Computed values

Within r2SCAN, BaMn2Al9 [P6/mmm] is found to have a bare Drude plasma energy of 3.51 eV, a lowest bare plasma energy over all polarisations of 3.23 eV, a lowest plasmon frequency of 13.46 eV, an opaque-surface solar absorptance α_sol of 46 %, a daylight transmission at 10 nm thickness of 20 % and a width of the energy range where the principal components of Re ε differ in sign of 0.00 eV.
Within r2SCAN, Y2RhIr3 [R-3m] is found to have an ε1 at 633 nm of -9.7 and an Im(ε) at 633 nm of 37.
C12H6MnN2O4 [C2/c] was studied in r2SCAN+rVV10, where its effective hole mass 5° away from the [10−1] direction equals 16 mₑ and its effective hole mass parallel to b equals 19 mₑ.
HfWZn4 [F-43m] was studied in r2SCAN, where its ⟨q_Bader⟩(Hf) equals 1.46 e, its ⟨q_Bader⟩(W) equals -0.35 e and its ⟨q_Bader⟩(Zn) equals -0.28 e.
ScAu4Zn6 [P-6m2] was studied in r2SCAN, where its heat of formation equals -0.30 eV atom⁻¹.
FeNi2Ga3 [P4/mmm] was studied in r2SCAN, where its ρλ along the worst axis equals 15.7 ×10⁻¹⁶ Ω m².
KYSe2 [R-3m] was studied in r2SCAN, where its r2SCAN gap without SOC equals 2.32 eV.
Y3Rh2Sn3 [P-62m] was studied in r2SCAN, where its ε1 at 633 nm equals -2.4 and its Im(ε) at 633 nm equals 16.